Simulation summary

[LDA on r2SCAN+rVV10 geometries] shorted MIM capacitor with a wurtzite Al0.67Sc0.33N(0001) dielectric and W(110) electrodes, 8 cation planes thick, ordered alloy with zigzag chains of the rarer cation, bcc W strained to fit the film, abrupt single-domain model, polarized from bottom to top, with one N moved from the film's outermost layer into the electrode at the bottom interface, one per 83 Å², neutral cell (remark: not checked against measurements): energy to move that N into the electrode = 1.60 eV